bare Ir(111), surface Ir atom (bonded to 9 Ir, and to O of the adsorbate; 0.1 Å above the adsorbate-free surface's top heavy atom; one of 2 alike) beside the adsorbed product of the step MoO2Cl2 → MoO2Cl* + Cl*, coverage 0.98 per nm²; r2SCAN on r2SCAN+rVV10 geometries (remark: the product may have lower forms); Bader charge of Ir (ground state): 0.11 e; Bader charge of Ir (with the core hole, counting its charge): -0.06 e